Computed values

formula, symmetry, method, remark, result
InV2O5, "Cmcm, No. 63", "r²SCAN, for the best-conducting or the mean polarisation", above a zero of ε1 at 1.02 eV that is too damped to count, E_pl of the lowest plasmon mode (best-conducting or average polarization) 1.64 eV
PmZn3, "P63/mmc, No. 194", r²SCAN, 4f moments left out, net magnetic moment μ 0.00 Bohr magnetons per atom
Cu3Mn3O8, "P43212, No. 96", r²SCAN+U, -, formation energy from the elements -1.45 eV per atom
TaSe4, "C2/c, No. 15", r²SCAN+rVV10, -, formation energy from the elements -0.57 eV per atom